1. RhSi2 [C2/m], Pt substituting for Rh, 1 in 12: DFT-PBEsol substitution energy 0.1 eV
2. CdHg₂S₂Se [C2], chlorine substitutional on selenium (ClSe), 1 of 4 replaced: MACE-MPA-0+D3(BJ) (machine-learned potential) substitution energy -0.6 eV
3. Cu2ZnSnSe4 [I-42m], In substituting for Cu, 1 in 10: DFT-r2SCAN (remark: doubtful) substitution energy 0.5 eV
4. InGa2AlAs4 [P-42m], Pb substituting for In, 1 in 4: DFT-HSE06 (remark: doubtful: it includes the strain energy of another functional's geometry) substitution energy 1.9 eV
5. NiAs-type MgTe [P63/mmc], P substituting for Te, 1 in 24: r2SCAN+rVV10 substitution energy 1.8 eV
6. La₂PdZnAs₂O₂ [P4̄m2], sulfur substitutional on arsenic (SAs), 1 of 8 replaced: DFT-r2SCAN substitution energy -1.1 eV
7. Al₄Hf₂ZrC₆ [R3̄m], tin substitutional on aluminum (SnAl) (site 1 of 2), 1 of 16 replaced: SCAN+rVV10 (remark: doubtful: it includes the strain energy of another functional's geometry) substitution energy 2.3 eV
8. MAX-phase Ti₂GaN, zirconium substitutional on titanium (ZrTi), 1 of 16 replaced: OFR2 (remark: doubtful: it includes the strain energy of another functional's geometry) substitution energy 0.4 eV
9. GeSi₃ [Pm], antimony substitutional on germanium (SbGe) (next to 3 Ge and 1 Si), 1 of 8 replaced: SevenNet-l3i5 (machine-learned potential) substitution energy 0.8 eV
10. Nb₄SiC₂P [P6̄m2], germanium substitutional on silicon (GeSi), 1 of 4 replaced: DFT-PBEsol substitution energy 0.1 eV
11. In2AsSb [P4/nmm], Si substituting for As, 1 in 8: r2SCAN+D3(BJ)-ATM (remark: doubtful) substitution energy 1.0 eV
12. TiGa₂F₈ [C2/m], germanium substitutional on gallium (GeGa), 1 of 6 replaced: PET-OMat-S (machine-learned potential) substitution energy 1.1 eV
13. CaAu6Si2 [P4/mmm], Cu substituting for Au (14-fold site), 1 in 24: vdW-DF-cx (remark: doubtful: it includes the strain energy of another functional's geometry) substitution energy 0.3 eV
14. ScTi₂Ru₃ [P4/mmm], platinum substitutional on ruthenium (PtRu) (next to 6 Ru and 8 Ti), 1 of 12 replaced: PET-OMat-S (machine-learned potential) substitution energy -0.5 eV
15. PdSnSe3 [C2/m], Ga substituting for Pd, 1 in 6: MACE-MPA-0 (machine-learned potential) (remark: doubtful: it includes the strain energy of another functional's geometry) substitution energy 0.1 eV
16. Heusler TiCu₂Al, gold substitutional on aluminum (AuAl), 1 of 8 replaced: DFT-r2SCAN substitution energy 0.3 eV
17. Cu₂CdGeSe₂Te₂ [C2], iron substitutional on germanium (FeGe), 1 of 4 replaced: DFT-HSE06 (remark: doubtful: it includes the strain energy of another functional's geometry) substitution energy 0.5 eV
18. Sr₂TiPbO₆ [P2₁/c], fluorine substitutional on oxygen (FO) (site 2 of 3), 1 of 24 replaced: DFT-r2SCAN substitution energy -1.1 eV
19. NiTl2OsO6 [Fm-3m], Cr substituting for Ni, 1 in 4: r2SCAN+rVV10 (remark: not the ground state; doubtful) substitution energy -2.9 eV
20. SnW₂MoS₈ [Pmm2], antimony substitutional on tungsten (SbW) (site 1 of 2), 1 of 4 replaced: r2SCAN+D3(BJ) substitution energy 3.9 eV
21. CaGe2P2 [R-3m], Sb substituting for Ge, 1 in 14: MS-B86bl (remark: doubtful: it includes the strain energy of another functional's geometry) substitution energy 0.9 eV
22. 5H-CaAlSi [P-6m2], As substituting for Si (site 3 of 3), 1 in 20: r2SCAN+SOC (remark: doubtful: it includes the strain energy of another functional's geometry) substitution energy -0.6 eV
23. Co₃N [P6₃22], antimony substitutional on cobalt (SbCo), 1 of 18 replaced: DFT-r2SCAN (remark: doubtful) substitution energy 1.9 eV
24. Ti₃GeN₂ [P6₃/mmc], sulfur substitutional on nitrogen (SN), 1 of 16 replaced: DFT-r2SCAN substitution energy 2.6 eV
25. ScFe₂Al₄ [I4/mmm], thallium substitutional on aluminum (TlAl), 1 of 16 replaced: r2SCAN+rVV10 (remark: doubtful: it includes the strain energy of another functional's geometry) substitution energy 1.6 eV
26. CaAu₂In [P6₃/mmc], zinc substitutional on indium (ZnIn), 1 of 8 replaced: DFT-HSE06 substitution energy 0.2 eV
27. Mg₅ZnN₄ [Pmmn], silicon substitutional on nitrogen (SiN) (6-fold site), 1 of 16 replaced: DFT-HSE06 (remark: doubtful: it includes the strain energy of another functional's geometry) substitution energy 4.2 eV
28. La₂MoO₆ [I4₁/acd], sulfur substitutional on oxygen (SO) (4-fold site), 1 of 24 replaced: DFT-HSE06 (remark: doubtful: it includes the strain energy of another functional's geometry) substitution energy 4.2 eV
29. Y₂ZnO₄ [C2/m], bismuth substitutional on yttrium (BiY) (site 2 of 2), 1 of 8 replaced: r2SCAN+D3(BJ)-ATM (remark: doubtful: it includes the strain energy of another functional's geometry) substitution energy 7.0 eV
30. ZrS₃ [P2₁/m], silver substitutional on zirconium (AgZr), 1 of 8 replaced: r2SCAN+D3(BJ) (remark: doubtful: it includes the strain energy of another functional's geometry) substitution energy 7.5 eV
31. Mo₃P [C2], sulfur substitutional on phosphorus (SP), 1 of 8 replaced: DFT-r2SCAN substitution energy 1.0 eV
32. MgHgSn2P4 [I-4], Ge substituting for P, 1 in 16: DFT-r2SCAN substitution energy 1.4 eV